Simulation summary

RPBE on rescaled r²SCAN geometries predicts that the Ta-C pair (Ta on Ru's site and interstitial C) in Ru (space group P63/mmc) (96-site supercell) (remark: not checked against measurements; only an order of magnitude, with no vibrational entropy) has a log10 of the equilibrium association constant K = [XY]/([X][Y]) in dilute solution at 100 °C (pair and free-solute concentrations per host atom) of 3.7 and a log10 of the equilibrium association constant K = [XY]/([X][Y]) in dilute solution at 400 °C (pair and free-solute concentrations per host atom) of 2.5.